reaction Rh(MeCp)(chd)* + O* → Rh(cyclo[CH2CHCHCHCHCH])(MeCp)* + OH* on Rh(211) precovered with 7.9 O per nm², 1.78 nm² cell, chd: 1,3-cyclohexadiene by rev-vdW-DF2 (remark: the layer rearranges into a higher form than its reference, and a lower one may exist) => C-H distance in the transition state (breaking bond) 1.29 Å, H-O distance in the transition state (forming bond) 1.33 Å, magnitude of the transition state's imaginary frequency (rigid slab) 1179 cm-1, net Bader charge on the adsorbate in the transition state -0.27 e, zero-point correction to the forward barrier -0.11 eV
elementary step CH₃CH₂OH* → CH₃CHOH* + H* on F-covered Ru(0001) with 11.8 preadsorbed F atoms per nm², in-plane cell area 1.02 nm² by rev-vdW-DF2 => C-H distance in the transition state (breaking bond) 1.86 Å, magnitude of the transition state's imaginary frequency (rigid slab) 604 cm-1, net Bader charge on the adsorbate in the transition state 0.35 e, zero-point correction to the forward barrier -0.15 eV